With SevenNet-l3i5 (machine-learned potential), we obtain for Al substituting for Si in Cu2HgSiSe4 in I-4 (1 in 4) an energy of substitution of -1.12 eV.
With WC, we obtain for titanium-site bismuth (BiTi) in HfTiO4 in I-4m2, tetragonal (1 in every 5 substituted) (remark: doubtful: it includes the strain energy of another functional's geometry) an energy of substitution of 7.79 eV.
With revTPSS, we obtain for nitrogen-site germanium (GeN) (site 2 of 5) in Ga6N5P in P3m1, trigonal (1 in every 15 substituted) (remark: doubtful: it includes the strain energy of another functional's geometry) an energy of substitution of 3.33 eV.
Calculations on gold-site mercury (HgAu) in AuCuO in Cmme, orthorhombic (1 in every 8 substituted) with LDA yield an energy of substitution of -0.27 eV.
With PBE, we obtain for Fe substituting for Ti in HfTiH4 in R-3m (1 in 4) an energy of substitution of 2.26 eV.
With SCAN, we obtain for tellurium-site bismuth (BiTe) (6-fold site) in Sn2GeSeTe2 in P3m1, trigonal (1 in every 8 substituted) (remark: doubtful: it includes the strain energy of another functional's geometry) an energy of substitution of 0.79 eV.
With r²SCAN, we obtain for P substituting for N in rock-salt HfN in Fm-3m (1 in 16) an energy of substitution of 3.73 eV.
With MACE-MPA-0 (machine-learned potential), we obtain for silicon-site tin (SnSi) (8-fold site) in CsEuSi4 in Pmmm, orthorhombic (1 in every 16 substituted) an energy of substitution of -0.02 eV.
Calculations on Hf substituting for W in WTiSi2 in P-6m2 (1 in 9) with PBE yield an energy of substitution of -0.47 eV.
With revTPSS, we obtain for Sb substituting for Se (next to 2 Mo and 1 W) in a sheet of W2MoS4Se2 (1 in 6) (remark: doubtful: it includes the strain energy of another functional's geometry) an energy of substitution of 2.11 eV.
With PET-MAD-S 1.6 (machine-learned potential), we obtain for arsenic-site selenium (SeAs) (site 2 of 4) in Sr3Ge2As4 in P2_1/c, monoclinic (1 in every 16 substituted) an energy of substitution of -1.11 eV.
Calculations on gallium-site cadmium (CdGa) in InGa3Sb4 in P-43m, cubic (1 in every 12 substituted) with r²SCAN (remark: doubtful) yield an energy of substitution of 0.44 eV.